Calculated properties

| Compound | Theory | Remark | Fragmentation energy at 0 K [eV] |
|---|---|---|---|
| the gas-phase dissociation InOCl⁺ → InCl + O⁺ | ωB97M-V//ωB97X-D3(BJ) | not checked against measurements | 6.55 |